Q: What does DD-RSH-CAM give for Ba-site vanadium in rhombohedral BaTiO₃ (space group R3m, No. 160) (remark: this charge state isn't settled)?
A: The distance from the V atom to its nearest neighbour, O (charge 0) is 1.94 Å, the displacement of the V atom from the lattice site (charge 0) is 1.12 Å, the distance from the V atom to its nearest neighbour, O (charge -3) is 2.04 Å and the displacement of the V atom from the lattice site (charge -3) is 0.79 Å.

Task: estimate the PBEsol at r2SCAN's lattice result for Mn_Ga–Nᵢ in α-GaN (charge -1, Cs symmetry, local vibrational mode: the 3rd highest of 3, in a phonon gap) (remark: its lab check passed, but had no case like this).
Answer: harmonic wavenumber 411 cm-1

Q: What does transition-state theory with Eckart tunneling on ωB97M-V//ωB97X-D3(BJ) give for the gas-phase protolysis Hf(N(CH3)2)4 + CH3OH → Hf(N(CH3)2)3(CH3O) + HN(CH3)2 (remark: this method missed its lab check on rates; overstated, as the saddle lies below the reactants)?
A: The log10 of the reaction probability per collision (100 °C, high-pressure limit) is -0.6, the log10 of the reaction probability per collision (200 °C, high-pressure limit) is -1.6, the log10 of the reaction probability per collision (300 °C, high-pressure limit) is -2.2 and the log10 of the reaction probability per collision (400 °C, high-pressure limit) is -2.7.

Q: What does LAK on r2SCAN geometries give for a Zn atom (bonded to 4 O; 2.37 Å from the defect) at interstitial H (charge -1; as a hydroxyl; nearest metals Zn at 2.4 Å, In at 2.6 Å, In at 2.7 Å, Zn at 2.8 Å and In at 2.9 Å) in amorphous indium zinc oxide with an atomic In:Zn ratio of 2:1 (remark: such values missed their lab check; a learned potential made the glass; it may ionize in a larger cell; metals trap two of the electrons, and in HSE06 such forms are almost never as stable as charge +1; includes a lasting rearrangement of the glass)?
A: The quadrupole coupling C_Q of ⁶⁷Zn is 18.7 MHz.

Q: What does HSE06 give for Fe on Ga's site next to a vacancy of Ga in zinc-blende GaAs (space group F-43m) (in the lowest form on its migration path) (remark: the same calculation in r2SCAN missed its lab check)?
A: The relaxation volume (charge -3, Fermi level at the valence band top) is -11.7 Å³ and the relaxation volume (charge -3, Fermi level at the conduction band bottom) is -67.9 Å³.

Task: estimate the r2SCAN+rVV10 result for the band of the symmetric C-H stretch of CH3 bonded to Si (3 modes per cell) at the reacting site after the step O-H* + SiMe3(NMe2) → O-SiMe3* + HNMe2 on AlN(101̄0) with all Al on-top sites singly occupied by OH and all N on-top sites by H (lateral cell size 0.9 nm²) (remark: the product may have lower forms).
Answer: harmonic wavenumber of the band's lowest mode 2997 cm-1 and harmonic wavenumber of the band's highest mode 3006 cm-1

Task: estimate the r²SCAN result for an In atom (bonded to 6 O; 2.73 Å from the defect) at interstitial H (charge -1; as a hydroxyl; nearest metals In at 2.5 Å, Ga at 2.6 Å, In at 2.6 Å, In at 2.7 Å and In at 3.3 Å) in amorphous In-Ga oxide (In:Ga = 2:1) (remark: not checked against measurements; a learned potential made the glass; metals trap two of the electrons, and in HSE06 such forms are almost never as stable as charge +1; without the cell's charged background, about 0.2 eV higher per unit of positive charge; with the core hole its sign may differ).
Answer: initial-state In 1s binding-energy shift (relative to its element's mean in the defect-free film) -0.06 eV and initial-state In 1s binding-energy shift (relative to the same atom without the defect) 0.15 eV

Q: What does r2SCAN on r2SCAN+rVV10 geometries give for a surface O atom (bonded to H and 2 Ti; 1.2 Å below the adsorbate-free surface's top heavy atom) beside intact adsorbed Hf(OMe)4 on hydroxylated anatase TiO₂(001) surface (4.7 terminal OH/nm²) (θ = 0.78 nm⁻²) (remark: the real surface's full reconstruction is left out)?
A: The Bader charge of O (ground state) is -1.30 e and the Bader charge of O (with the core hole, counting its charge) is -1.00 e.

Task: estimate the HSE06 result for Hᵢ–Oᵢ in β-Ga₂O₃ (space group C2/m, No. 12) (total magnetic moment 1 μB for q = 0 and 0 μB for q = -1, metastable configuration at q = -1) (remark: one charge is never the lowest (negative U); the host also self-traps holes; such energies were too low in their lab check).
Answer: vertical emission energy if radiative (hole capture at charge -1) 0.74 eV

Q: What does DD-PBE0 on HSE06 geometries give for F_O–Lu_Hf in monoclinic HfO₂ (space group P2₁/c, No. 14) (charge +1, spin 1/2, on the O site with 3 Hf at a mean 2.08 Å, about C1 symmetry, nucleus: Hf with 7 O at 2.04 to 2.24 Å, 2.15 Å from the atom with the most spin) (remark: the isotropic part lacks core polarization)?
A: The isotropic ¹⁷⁷Hf hyperfine coupling a is -16.4 MHz and the axial ¹⁷⁷Hf hyperfine coupling b (A∥ = a + 2b) is -0.71 MHz.

Task: estimate the rev-vdW-DF2 result for Rh substituting for one Mo atom at a depth of 0.6 Å in Si-terminated Mo₃Si(110) (remark: this method missed its lab check on pure metals).
Answer: substitution energy (Rh taken from solid Rh, Mo returned to solid Mo) -0.28 eV and segregation energy (from the like site 4.1 Å deep, negative if this site is favored) -0.87 eV

Task: estimate the HSE06 result for a Ru_Ti center in tetragonal SrTiO₃ (space group I4/mcm, No. 140) (charge +1, spin 3/2, about C1 symmetry, nucleus: O with 1 Ru at 1.95 Å, 1 Ti at 1.98 Å and 2 Sr at 2.68 to 2.69 Å, 1.95 Å from the atom with the most spin) (remark: some of the distortion may be the host's own).
Answer: isotropic ¹⁷O hyperfine coupling a -2.00 MHz, axial ¹⁷O hyperfine coupling b (A∥ = a + 2b) 3.40 MHz, quadrupole coupling eQVzz/h of ¹⁷O -4.19 MHz, field-gradient asymmetry η 0.02, net spin on the atom (in its Voronoi cell) 0.113 electrons and net s spin on the atom (in its PAW sphere) 0.001 electrons

Q: What does r2SCAN+rVV10 give for the reaction S-S + HBr → S-Br + H-S of one molecule with one S-S bond in amorphous GeS2 (at one 2.06 Å bond picked for a low transition state, with the attacked S bonded to 1 S and 1 Ge, and the leaving S to 2 S at an angle of 107° to the bond, with the molecule beside it, before it reacts) (remark: a learned potential made the glass)?
A: The Bader charge of the attacked S is -0.35 e, the Bader charge of the leaving S is 0.02 e, the Bader charge of the molecule's Br is -0.24 e and the Bader charge of the transferred H is 0.17 e.

Q: What does LAK ΔSCF on r2SCAN geometries give for an O atom (bonded to 1 Ta at 2.10 Å and 3 Hf at 2.12 to 2.34 Å; 2.6 Å from the defect's centre; 2.0 Å into the amorphous HfO2 from the electrode's outer plane) at an O vacancy (2.0 Å into the amorphous HfO2 from the electrode's outer plane) in a stack of TaN(001)/a-HfO₂/TaN(001) stack with 4.8 extra O atoms per nm² (remark: atoms' shifts narrowly missed their lab check; one small model of the interface; the stack has a lower, rebuilt form; includes a wider rearrangement of the stack; atoms move off their sites)?
A: The core-level O 1s binding-energy shift (relative to the same atom without the defect) is 0.02 eV.

Task: estimate the ωB97M-V/C-PCM//B3LYP-D4 result for the aqueous cleavage of the Si-O bond of Si(C(CH3)3)(CH3)2-OSiH3 (a cluster model of a silylated oxide or low-k film) by HF2⁻ (3 additional explicit water molecules, 1 M etchant, direct pathway without adduct formation) (remark: this method missed its lab check).
Answer: Gibbs energy of the reactant complex relative to the separated reactants (25 °C) 33.7 kJ/mol, Gibbs energy of the transition state relative to the separated reactants (Si-F forms, Si-O breaks and H transfer, 25 °C) 113.2 kJ/mol and Gibbs energy of the product complex relative to the separated reactants (25 °C) 39.6 kJ/mol

Q: What does harmonic transition-state theory on RPBE//rev-vdW-DF2 give for cyclo[C(CHCH₂)CHCHCHCH]* -> cyclo[C(CHCH₂)CCHCHCH]* + H* on Al-terminated NiAl(100)?
A: The log10 of the forward rate constant in s⁻¹ (200 °C) is -6.3, the log10 of the forward rate constant in s⁻¹ (300 °C) is -2.9, the log10 of the forward rate constant in s⁻¹ (400 °C) is -0.5 and the log10 of the backward rate constant in s⁻¹ (300 °C, per site at unit coverages) is -1.8.